Computed values

Calculations on α-quartz SiO2 (space group P3221) with rSCAN yield a total energy with respect to the Ima2 structure of -13.74 meV per atom.
Calculations on tetragonal germanium(IV) oxide with SevenNet-l3i5 (machine-learned potential) yield a total energy with respect to the Ima2 structure of -10.25 meV per atom.
Calculations on Ca2In2O5 (space group C2/c) with PBE (remark: doubtful: it includes the strain energy of another functional's geometry) yield a total energy with respect to the Ima2 structure of 85.29 meV per atom.